First-principles data

Calculations on the (100) surface of YPd2Au8 (space group C2/m) (21.6 Å film) with WC yield a work function of 4.74 eV.
With DFT (PBEsol), we obtain for the (010) face of Pd6AgZn2 (space group Fmmm, no. 69) (film thickness 10.9 Å) a work function of 5.06 eV.